Calculated properties

At the r2SCAN+rVV10//rev-vdW-DF2 level, the dissociation of MoF4* into MoF3* and F* on the Si-terminated Mo3Si(110) surface precovered with 17.7 Si atoms/nm² (slab cell with a surface area of 1.35 nm²) (remark: the same calculation in rev-vdW-DF2 missed its lab check on clean surfaces' barriers; an adsorbed state may be short-lived; the surface itself rearranges; the search may have missed a lower arrangement of the layer; no saddle, as the path falls straight to the products; the top lies below the separated reactants or products) shows a height of the proposed path's energy maximum above the individually adsorbed products of 1.34 eV.